* a-InGaZnO4, O atom (bonded to 1 Ga and 3 Zn; 2.71 Å from the defect) at an O vacancy (charge 0; the missing O was bonded to 1 In, 1 Ga and 2 Zn; nearest metals Ga at 1.5 Å, Zn at 1.7 Å, In at 2.3 Å, Zn at 2.6 Å and Zn at 3.3 Å): LAK on r²SCAN geometries (remark: such values missed their lab check; a learned potential made the glass) ¹⁷O quadrupolar coupling constant C_Q -2.13 MHz